At the MACE-MPA-0 (machine-learned potential) level, the neutral Zr vacancy (VZr) in B1 ZrC (supercell size: 54 atoms, chemical potential limit: Zr-rich) shows a defect formation energy of 8.1 eV.

At the r²SCAN level, Nb substituting for Mo (NbMo) in WMoO₆ in P4mm (site fraction 1/4) shows a lattice constant a of 5.325 Å, a lattice constant c of 4.012 Å, a mean distance from the doped site to its 5 nearest neighbours of 1.927 Å and a change in volume per atom of 1.091 %.

At the PBE level, Al substituting for Sn (AlSn) (site 2 of 3) in YNb₆Sn₆ in P6/mmm (4.17% Al substitution) shows a lattice constant a of 5.788 Å, a lattice constant c of 9.615 Å, a mean distance from the doped site to its 6 nearest neighbours of 2.907 Å and a change in volume per atom of -0.253 %.

According to PBE, Al substituting for Sn (next to 6 Se) in a sheet of Sn2Se3S (1 in 12) (remark: doubtful) has a net spin moment of the cell of 1 μB.